DFT results

ZnSe (F-43m) with Al on 3.12% of the Zn sites (6.9×10²⁰ cm⁻³), periodic array of neutral dopants, at the undoped r2SCAN lattice, no spin-orbit coupling / r²SCAN (remark: the same calculation in HSE06 missed its lab check; the sampled k-points may miss some valleys) / E$_F$ − E$_{VBM}$ 3.006 eV / absorption-edge blueshift 1.278 eV / electron optical effective mass 0.394 mₑ / unscreened plasma frequency 1.55 eV
Si-doped BP (F-43m, 3.12% of B sites substituted, 1.3×10²¹ cm⁻³), neutral dopants in a periodic supercell, undoped r2SCAN lattice parameters, without SOC / LAK on r2SCAN geometries (remark: the same calculation in HSE06 missed its lab check) / E$_F$ − E$_{VBM}$ 1.979 eV / electron optical effective mass 0.425 mₑ / unscreened plasma frequency 2.08 eV